gaseous Mo(vtms)(CO)5, name: pentacarbonyl(vinyltrimethylsilane)molybdenum | binary-encounter-Bethe (BEB) theory on Hartree-Fock orbitals with an ωB97M-V threshold (remark: not checked against measurements) | maximum total electron-impact ionization cross section 33.6 Å² | E(σ_max) for electron-impact ionization 82 eV
gaseous BF(NH2)2, name: diaminofluoroborane | binary-encounter-Bethe (BEB) theory on G0W0 levels//ωB97X-D3(BJ) (remark: this method missed its lab check) | maximum total electron-impact ionization cross section 8.16 Å²